Simulation summary

trigonal ZrSnSSe<sub>3</sub> in P3m1, at 2 GPa by vdW-DF → frequency of the lowest Γ-point optical mode (negative values denote imaginary frequencies) 17.36 1/cm
tetragonal ordered Ga<sub>0.4</sub>Al<sub>0.6</sub>Bi in I-4m2, fixed Ga<sub>2</sub>Al<sub>3</sub>Sb<sub>5</sub> cell by r2SCAN → frequency of the lowest Γ-point optical mode (negative values denote imaginary frequencies) 27.21 1/cm
tetragonal CuIn<sub>3</sub>As<sub>2</sub>Se<sub>2</sub> in P-4m2 by r2SCAN → frequency of the lowest Γ-point optical mode (negative values denote imaginary frequencies) 44.51 1/cm, mean κ<sub>lat</sub> (T = 300 K) 7.569 W m⁻¹ K⁻¹, basal-plane (⊥ c) lattice thermal conductivity at T = 300 K 8.253 W m⁻¹ K⁻¹, κ<sub>ph</sub> ∥ c at 300 K 6.200 W m⁻¹ K⁻¹, direction-averaged lattice contribution to the thermal conductivity at 300 K with every element isotopically pure 7.598 W m⁻¹ K⁻¹
SC16 gallium(III) arsenide, (111) in-plane biaxial strain of +2.25%, no out-of-plane cell relaxation by r2SCAN (remark: doubtful: differences from other cells or methods may come from unequal k-meshes, smearings or other settings) → frequency of the lowest Γ-point optical mode (negative values denote imaginary frequencies) 69.82 1/cm
rhombohedral Ag<sub>2</sub>SnSb in R3m by PBEsol → frequency of the lowest Γ-point optical mode (negative values denote imaginary frequencies) 82.89 1/cm
orthorhombic MgZn<sub>2</sub>Se<sub>2</sub>Te in Imm2 by PET-OMat-S (machine-learned potential) → frequency of the lowest Γ-point optical mode (negative values denote imaginary frequencies) 54.33 1/cm
tetragonal TaPt<sub>3</sub> in P4/mmm by optB88-vdW → frequency of the lowest Γ-point optical mode (negative values denote imaginary frequencies) 72.79 1/cm
trigonal BaSr<sub>2</sub>NiSi<sub>2</sub>O<sub>8</sub> in P-3m1 by rigid-ion Morse (force field) → frequency of the lowest Γ-point optical mode (negative values denote imaginary frequencies) 40.69 1/cm
L21 TiCo<sub>2</sub>Ge, (110)-plane biaxial strain: +1% by r2SCAN → frequency of the lowest Γ-point optical mode (negative values denote imaginary frequencies) 205.0 1/cm
orthorhombic AlB<sub>2</sub>N<sub>3</sub> in Imm2 by r2SCAN → frequency of the lowest Γ-point optical mode (negative values denote imaginary frequencies) 367.7 1/cm, mean κ<sub>lat</sub> (T = 300 K) 145.3 W m⁻¹ K⁻¹, direction-averaged lattice contribution to the thermal conductivity at 300 K with every element isotopically pure 154.6 W m⁻¹ K⁻¹
tetragonal NbMoPd in P4/nmm, (001)-plane biaxial strain: -2% by HSE06 → frequency of the lowest Γ-point optical mode (negative values denote imaginary frequencies) 107.0 1/cm
PdSe2Br2Cl4 in P-1, at 2 GPa by PET-OMAD-S+D3(BJ) (machine-learned potential) → frequency of the lowest Γ-point optical mode (negative values denote imaginary frequencies) 49.86 1/cm
MnCoIrSn in Pmmm by PBEsol → frequency of the lowest Γ-point optical mode (negative values denote imaginary frequencies) 101.5 1/cm
Hg2Be3S5 in R3m by PBEsol → frequency of the lowest Γ-point optical mode (negative values denote imaginary frequencies) 25.07 1/cm
rhombohedral SrBi<sub>2</sub>O<sub>4</sub> in R-3m, +4.5% axial strain in the [11-20] direction by rVV10 → frequency of the lowest Γ-point optical mode (negative values denote imaginary frequencies) 40.94 1/cm
rhombohedral ordered Cs<sub>1.5</sub>Li<sub>1.5</sub>Sb in R-3m by r2SCAN → frequency of the lowest Γ-point optical mode (negative values denote imaginary frequencies) 31.02 1/cm
L1₂-ordered Pt<sub>3</sub>Ag, +2% axial strain in the [110] direction by r2SCAN → frequency of the lowest Γ-point optical mode (negative values denote imaginary frequencies) 111.5 1/cm
hcp elemental silver in P6<sub>3</sub>/mmc, applied [0001]–[11-20] shear of +2.25% by EAM (force field) → frequency of the lowest Γ-point optical mode (negative values denote imaginary frequencies) 77.42 1/cm
rhombohedral BaIr<sub>2</sub>Cu in R3m, (0001)-plane biaxial strain: -2.4% by PBEsol → frequency of the lowest Γ-point optical mode (negative values denote imaginary frequencies) 56.04 1/cm
orthorhombic MgSe<sub>2</sub> in Pnnm, fixed MgTe<sub>2</sub> cell by PBEsol → frequency of the lowest Γ-point optical mode (negative values denote imaginary frequencies) 52.89 1/cm
tetragonal ordered In<sub>0.75</sub>Ga<sub>0.25</sub>Bi in P-4m2 by LDA → frequency of the lowest Γ-point optical mode (negative values denote imaginary frequencies) 22.13 1/cm
rhombohedral Na<sub>2</sub>CrSnI<sub>6</sub> in R3 by MACE-MPA-0 (machine-learned potential) → frequency of the lowest Γ-point optical mode (negative values denote imaginary frequencies) 37.24 1/cm
tetragonal ordered BaSe<sub>0.8</sub>Te<sub>0.2</sub> in I4/m by PET-OMat-S+D3(BJ) (machine-learned potential) → frequency of the lowest Γ-point optical mode (negative values denote imaginary frequencies) 51.03 1/cm, mean κ<sub>lat</sub> (T = 300 K) 4.059 W m⁻¹ K⁻¹, basal-plane (⊥ c) lattice thermal conductivity at T = 300 K 3.892 W m⁻¹ K⁻¹, κ<sub>ph</sub> ∥ c at 300 K 4.394 W m⁻¹ K⁻¹, direction-averaged lattice contribution to the thermal conductivity at 300 K with every element isotopically pure 4.106 W m⁻¹ K⁻¹
orthorhombic La<sub>2</sub>CuAsS<sub>5</sub> in Ima2 by HSE06 → frequency of the lowest Γ-point optical mode (negative values denote imaginary frequencies) -31.57 1/cm
SnSe in Fmm2, at 2 GPa by r2SCAN+rVV10 → frequency of the lowest Γ-point optical mode (negative values denote imaginary frequencies) 36.02 1/cm
monoclinic Cd<sub>3</sub>N<sub>2</sub> (cadmium nitride) in C2/m by r2SCAN → frequency of the lowest Γ-point optical mode (negative values denote imaginary frequencies) 40.33 1/cm
Ti4CuZn in P4/mmm by PET-OMat-S (machine-learned potential) → frequency of the lowest Γ-point optical mode (negative values denote imaginary frequencies) 111.0 1/cm
Ga2SeSTe in Cc by HISS → frequency of the lowest Γ-point optical mode (negative values denote imaginary frequencies) 49.26 1/cm
tetragonal Hf<sub>2</sub>PdSb<sub>3</sub> in P-4m2 by PBEsol → frequency of the lowest Γ-point optical mode (negative values denote imaginary frequencies) 55.74 1/cm
tetragonal CaCoRuGe<sub>2</sub> in I-4m2 by r2SCAN → frequency of the lowest Γ-point optical mode (negative values denote imaginary frequencies) 139.4 1/cm
rhombohedral In<sub>3</sub>As<sub>2</sub> in R-3m, fixed Sc<sub>3</sub>As<sub>2</sub> cell by HSE06 → frequency of the lowest Γ-point optical mode (negative values denote imaginary frequencies) 55.26 1/cm
cubic antiperovskite Ca<sub>3</sub>SnO, (111)-plane biaxial strain: +1.5% by rev-vdW-DF2 → frequency of the lowest Γ-point optical mode (negative values denote imaginary frequencies) 103.8 1/cm